When CoCu4Sn in F-43m is calculated with hybrid DFT (HSE06) (remark: not the ground state), the elastic constant C44 is 37.29 GPa, the Poisson's ratio (Hill average) is 0.351, the longitudinal speed of sound in a polycrystal is 4.271 km/s, the transverse speed of sound in a polycrystal is 2.044 km/s and the elastic Debye temperature is 284.1 K.
When HgBr3 in C2 is calculated with MS-PBEl (remark: doubtful: it relaxed to a cell whose proportions differ from the given one's by over 8%), the energy of formation is -0.4 eV per atom.
When Li2HgSiS2Se2 in C2 is calculated with DFT (LDA), the volume is 21 Å³ per atom.
When Zr2AgIn in Cmmm is calculated with DFT (r2SCAN), the volume is 21 Å³ per atom.
We ran DFT (r2SCAN) on ordered Cd0.25Hg0.75Te in I-42m (at 3 GPa) and found that its lattice constant a is 6.430 Å, its lattice constant c is 12.86 Å, its density is 7.646 g/cm³, its mean distance to the nearest neighbour is 2.781 Å, its shortest distance from Te to its first shell of neighbours is 2.778 Å and its longest distance from Te to its first shell of neighbours is 2.787 Å.
We ran vdW-DF2 on Mo2RuRh3Si2 in I4mm (-0.8% uniaxial strain along [110]) and found that its calculated band gap is 0.0 eV.
When K2Ag2TiSe4 in C222 is calculated with DFT (LDA) (remark: doubtful: it includes the strain energy of another functional's geometry), the energy of formation is -0.9 eV per atom.
When Hf2CN4 in P-3m1 is calculated with PET-OMat-S (machine-learned potential), the elastic constant C44 is 24.23 GPa, the Poisson's ratio (Hill average) is 0.402, the longitudinal speed of sound in a polycrystal is 5.148 km/s, the transverse speed of sound in a polycrystal is 2.086 km/s and the elastic Debye temperature is 303.8 K.
We ran MACE-MPA-0 (machine-learned potential) on In2Bi in P63/mmc and found that its energy of formation is 0.0 eV per atom.
We ran r2SCAN0 on ScAs3Se6 in R3m and found that its calculated band gap is 1.8 eV.
When ordered Cd0.5Zn0.5Se0.25Te0.75 in R3m is calculated with DFT (r2SCAN), the volume is 30 Å³ per atom.
When ordered In0.4Ga0.2Al0.4P in I-4m2 (+0.75% shear strain between [110] and [001]) is calculated with DFT (r2SCAN), the energy relative to the unstrained cell is 0.224 meV/atom and the shear stress is 0.427 GPa.